1. gas-phase dissociative electron attachment e⁻ + GaMe3(SMe2) → GaMe3⁻ + Me2S: PBE0-D3(BJ)//ωB97X-D3(BJ) (remark: not checked against measurements) minimum energy thermochemically required for the reaction at 0 K 0.71 eV
2. LaOsSi3 in I4mm, r2SCAN structure: PBEsol ⟨vF⟩ 5.79 ×10⁵ m/s
3. α-quartz SiO₂ in P3₂21, trigonal, Al–Ge defect pair (AlSi–GeSi), charge 0, spin 1/2, about C1 symmetry, nucleus: O with 1 Si at 1.60 Å and 1 Al at 1.71 Å, 2.63 Å from the atom with the most spin: DD-PBE0 on HSE06 geometries (remark: HSE06, which gave the structure, may spread the hole too far; the sign means little, as η is near 1) nuclear quadrupole coupling constant of ¹⁷O 2.38 MHz
4. aqueous species MoO₂(H₂O)₄²⁺, dist. oct., spin mult. 1: ωB97M-V/SMD//B3LYP-D4 with no outer waters E_HOMO -12.214 eV, LUMO level (possibly a diffuse orbital) -1.500 eV, continuum solvation energy -1042.8 kJ/mol, μ (center-of-mass origin) 14.64 D
5. gas-phase reaction Si(NCO)4 → Si(NCO)3 + NCO: a collision-limit estimate on CCSD(T)//PBE0-D3(BJ) (remark: not checked against measurements) log10 of an upper bound on the high-pressure rate constant in s⁻¹ at 200 °C -37.9, log10 of an upper bound on the high-pressure rate constant in s⁻¹ at 300 °C -27.9, log10 of an upper bound on the high-pressure rate constant in s⁻¹ at 400 °C -20.9
6. (010) surface of fluorinated β-Ga₂O₃, 11.6 F atoms/nm², reaction Ga* + 3 F* + 2 Hdmae(g) → Ga vacancy + GaF(dmae)2(g) + 2 HF(g) (dmae = 2-dimethylaminoethoxide) at a top Ga atom (originally bonded to 3 F and 2 O), 1.37 nm² surface cell: r2SCAN+rVV10 (remark: this method missed its lab check on which materials etch; the surface is metastable, as it has a lower form) overall reaction energy per removed atom 3.52 eV
7. wurtzite GaN with Zn on 16.7% of the cation sites and Ti on 16.7% of the cation sites, (0001) film at +2% biaxial strain, one quasi-random Ga32Zn8Ti8N48 cell: r²SCAN (remark: not checked against measurements) lattice constant a 3.281 Å, c-axis lattice parameter 5.121 Å
8. vacant O site with NH introduced, near the interface of amorphous HfO₂ on amorphous In₂O₃, 0.6 Å into the a-In₂O₃ from interface 1: HISS (remark: one site in one model; one charge is only metastable; the glass itself may hold the carrier; includes a wider rearrangement of the stack; the same calculation in HSE06 missed its lab check) thermodynamic transition level ε(+2/+1) relative to the valence band maximum of amorphous In₂O₃ 3.20 eV
9. Zr₂Ni₁₂P₇ in P6̄, hexagonal, at the r2SCAN equilibrium geometry: PBEsol ρ₀λ product along a (constant mean free path approximation) 56.0 ×10⁻¹⁶ Ω m², ρ₀λ product along c (constant mean free path approximation) 24.8 ×10⁻¹⁶ Ω m², ρ0λ from the directionally averaged conductivity in the constant-mean-free-path approximation 39.4 ×10⁻¹⁶ Ω m²
10. adsorbed CH₃NH on Si-terminated Mo₅Si₃(110): rev-vdW-DF2 shortest N-Mo distance (adsorbate N, surface Mo) 2.15 Å, length of the C–H bond in the adsorbed state 1.10 Å, length of the C–N bond in the adsorbed state 1.47 Å, length of the N–H bond in the adsorbed state 1.02 Å
11. polar orthorhombic ZrO₂ (space group 29) with cation-site Dy at 12.5% and compensating O vacancies on 3.12% of the O sublattice, unstressed, disorder represented by a single Zr₂₈Dy₄O₆₂ quasirandom cell: HSE06 (remark: a more distorted form of the stress-free polar phase is lower) mean static dielectric constant at fixed strain 25.2, clamped static relative permittivity along a (long axis) 20.5, low-frequency dielectric constant along [010], clamped cell 25.4, κ along the polar axis c (static, fixed strain) 29.8
12. TiN (100), bare, W(CO)6 adsorbed, A = 1.16 nm², P = 10 Pa: transition-state theory on r2SCAN+rVV10 (remark: not checked against measurements) log10(equilibrium coverage) of the molecularly adsorbed species at 250 °C, as a fraction of sites and with reactions neglected -0.1
13. m-ZrO₂, Co substituting for Zr (CoZr): r2SCAN with HSE06 band edges (remark: such peaks were too low in GaN; this method missed its lab check on levels) luminescence peak if a centre of charge -1 captures an electron radiatively 1.84 eV
14. Si(001)-2×1 with all other surface sites capped by H, band of the symmetric Si-H stretch of SiH3 bonded to Ge (one mode per cell) at the reacting site after the step SiH4(g) → SiH3* + H* (at the two atoms of one dimer (bare Ge and bare Ge)), cell area 2.4 nm²: r2SCAN+rVV10 (remark: the product may have lower forms) vibrational frequency in the harmonic approximation 2203 cm-1, 0→1 transition wavenumber (Morse oscillator estimate) 2125 cm-1, harmonic frequency of the deuterated isotopologue (D replacing H) 1566 cm-1
15. amorphous gallium zinc oxide with an atomic Ga:Zn ratio of 5:1, nearest metal to an H on metal at an O vacancy holding one H (charge -1; with two electrons trapped on metals): HSE06 on r2SCAN geometries (remark: such values missed their lab check; a learned potential made the glass; most sites are probably less stable than at charge +1) mean absolute ⁷¹Ga quadrupolar coupling constant C_Q over 4 sites where that atom is Ga 20.7 MHz, magnitude of the weakest ⁷¹Ga NMR quadrupolar coupling C_Q among 4 such Ga sites 13.8 MHz, absolute ⁷¹Ga C_Q (highest of 4 sites where that metal is Ga) 23.9 MHz, ⁷¹Ga NMR C_Q magnitude spread (1σ, 4 sites where that atom is Ga) 4.8 MHz
16. loss of one H atom from adsorbed CH₃C(CH₃)N to the Mo(110) surface, leaving CH₃C(CH₂)N* and H*: r2SCAN+rVV10//rev-vdW-DF2 (remark: not checked against measurements) ΔE_rxn (species adsorbed separately) -0.76 eV
17. α-GeTe in R3m, rhombohedral, Cl interstitial defect (Clᵢ), each chemical potential set to the energy per atom of the pure element: HSE06 (remark: a lower state may be missing; the guest may have taken a host atom's site; not checked against measurements) formation energy (EF = Eg/2) 0.63 eV, favoured charge state with the Fermi energy at the middle of the band gap -1 e, E_form at the VBM (q = -1) 1.00 eV
18. shorted MIM capacitor with a wurtzite Al₀.₆₇Sc₀.₃₃N(0001) dielectric and Al(111) electrodes, 8 cation planes thick, ordered alloy with zigzag chains of the rarer cation, fcc Al strained to fit the film, abrupt single-domain model, with 1/3 F added for each outermost cation at its top interface, polarized toward the top interface: RPBE on r2SCAN+rVV10 geometries (remark: not checked against measurements; an electrode reconstructed; an electrode reconstructed in the reference capacitor) top-interface n-type SBH change from its stoichiometric value -0.41 eV
19. an O vacancy with added 2 H near the interface of amorphous Al2O3 on amorphous InGaZnO4, 2.0 Å into the amorphous Al2O3 from interface 2: HSE06 (remark: one site in one model; a lower structure may be missing; the passivant doesn't stay bonded at the defect; includes a wider rearrangement of the stack; an unsure charge correction; its depth differs with its charge; not checked against measurements) E_reaction (passivation, H₂ reservoir) at EF = E_midgap of amorphous InGaZnO₄, negative for exothermic -2.97 eV
20. gas-phase oxidative addition IrCp + H2 → IrH2Cp: PBE0-D3(BJ)//ωB97X-D3(BJ) (remark: the same calculation in ωB97M-V missed its lab check on activation energies; a lower saddle may exist; strong spin-orbit coupling is left out) activation enthalpy at 298 K relative to the separated reactants on the triplet surface -2.6 kJ/mol
21. BeO in P6₃mc, hexagonal, slip by 1/3[-12-10] on (10-10), cut through the narrow interlayer gap, 0.78 Å wide: r²SCAN (remark: not checked against measurements) unstable stacking fault energy γ_usf with relaxation only normal to the slip plane 2944 mJ/m², u_max/u_slip on the γ-line, with relaxation only perpendicular to the slip plane 0.5, τ_max (relaxed only along the normal) 46.61 GPa
22. zinc-blende InP in F-43m, As on In's site, charge 0, atom: P with 1 As at 2.51 Å and 3 In at 2.57 Å, 2.5 Å from the defect: HSE06 ΔSCF on r2SCAN geometries (remark: such values missed their lab check, which had only other elements; one k-point can split like atoms by about 0.3 eV) P 2p BE shift vs. pristine crystal 0.00 eV
23. electron-impact ion-pair formation from gas-phase TeO₂F₂ giving rearranged TeO₂F⁺ and F⁻: PBE0-D3(BJ)//ωB97X-D3(BJ) (remark: not checked against measurements) minimum energy thermochemically required for the reaction at 0 K 10.00 eV
24. fifth transition state in the aqueous cleavage of the Ge-O bond of Ge(OH)F2-OGe(OH)3 (a cluster model of GeO2) by H2O2 (keeping its O-O bond), 3 further explicit waters, etchant at 1 mol/L, associative path; at this point: Ge-O breaks: ωB97M-V/SMD//B3LYP-D4 Wiberg bond index of the Ge–O bond to the leaving group 0.09, intrinsic atomic orbital (IAO) charge on the Ge center 1.80 e, IAO atomic charge on the departing O atom -0.81 e
25. bare Cu(111) slab, Br atom (bonded to Al) of intact adsorbed AlBr3, adsorbed at an areal density of 1.14/nm²: r2SCAN ΔSCF on r2SCAN+rVV10 geometries (remark: not checked against measurements) Br 3d5/2 CLS vs. Al-bonded Br in gas-phase AlBr₃ (WF of the adsorbate-free surface added) -2.59 eV, Br 3d5/2 XPS shift due to initial-state effects, relative to Al-bound Br in AlBr₃ vapor, after adding the work function of the surface without adsorbate -0.58 eV, final-state effect on the Br 3d5/2 core-electron binding energy shift from Br bonded to Al in gaseous AlBr₃, with energy scales aligned by adding the adsorbate-free surface's work function -2.01 eV
26. gaseous PH2(NiPr2): PBE0-D3(BJ) molecular dipole 1.57 D, E_HOMO -6.32 eV, calculated energy difference between the LUMO and the HOMO 6.08 eV, zero-point vibrational energy 559.8 kJ/mol, standard-state entropy at 298 K 425 J/(mol K), harmonic wavenumber of the most intense infrared absorption 3130 cm-1
27. a-InGaZnO₄ (low density, 5.53 g/cc), In atom (bonded to 6 O; 2.84 Å from the defect) at interstitial H (charge -1; as a hydroxyl; nearest metals Zn at 2.4 Å, Zn at 2.6 Å, In at 2.8 Å, Zn at 3.2 Å and In at 3.3 Å): HSE06 on r2SCAN geometries (remark: such values missed their lab check, which had only other elements; a learned potential made the glass; metals trap two of the electrons, and in HSE06 such forms are almost never as stable as charge +1; the sign means little, as η is near 1) C_Q(¹¹⁵In) 170 MHz
28. the reaction (Cp)* → CHCHCHCHCH* on Rh(111) precovered with 9.9 O per nm², 1.01 nm² cell: optB88-vdW//rev-vdW-DF2 (remark: not checked against measurements; the layer rearranges into a higher form than its reference, and a lower one may exist; the search may have missed a lower arrangement of the layer) ΔE_rxn (species adsorbed separately) 1.56 eV
29. polar orthorhombic Hf₀.₅Zr₀.₅O₂ (space group 29) with cation-site La at 6.25% and compensating O vacancies on 1.56% of the O sublattice, (111) film, +1% biaxial strain, Hf₁₅Zr₁₅La₂O₆₃ SQS cell, single domain, axis 1 = long axis, axis 3 ∥ P (fluorite reference): r2SCAN+rVV10 (remark: not checked against measurements) elastic modulus C11 326 GPa, elastic modulus C22 357 GPa, elastic modulus C33 359 GPa, elastic modulus C23 118 GPa, elastic modulus C13 97 GPa, elastic modulus C12 122 GPa
30. amorphous indium zinc oxide with an atomic In:Zn ratio of 1:1, O atom (bonded to 3 In and 1 Zn; 3.60 Å from the defect) at an O vacancy holding one H (charge -1; as H on metal; the missing O was bonded to 4 In; nearest metals In at 1.9 Å, In at 2.1 Å, In at 2.3 Å, In at 2.6 Å and Zn at 3.1 Å): r²SCAN (remark: such values missed their lab check; a learned potential made the glass; it may ionize in a larger cell; metals trap two of the electrons, and in HSE06 such forms are almost never as stable as charge +1) C_Q (e²qQ/h) of ¹⁷O 2.45 MHz, asymmetry parameter of the nuclear quadrupole interaction 0.49
31. Lu adatom on Al/Lu-terminated C15 Al2Lu(110), most stable termination, unreconstructed: r2SCAN + transition-state theory with r2SCAN vibrations (remark: this method missed its lab check on pure metals' adatoms; its lowest form is Lu on Al's site plus Al adatom; uses lower magnetic states in which it wasn't relaxed; a lower electronic state may exist; this ideal face wouldn't be stable in equilibrium) log10 D_defect (cm²/s) at 300 °C, ∥ [1̄10] -18.1, log₁₀ δD (surface mass transport, cm³/s, 100 °C, along [1̄10], stoichiometric) -40.3, log₁₀ δD (surface mass transport, cm³/s, 300 °C, along [1̄10], stoichiometric) -29.5, log₁₀ δD (surface mass transport, cm³/s, 400 °C, along [1̄10], stoichiometric) -26.5
32. wurtzite GaN in P6₃mc, hexagonal, migration of the Fe interstitial, path: the lowest for long-range travel within one plane, charge +2: r²SCAN (remark: not checked against measurements) migration energy barrier 0.98 eV, migration volume (positive if pressure raises the barrier) 2.7 Å^3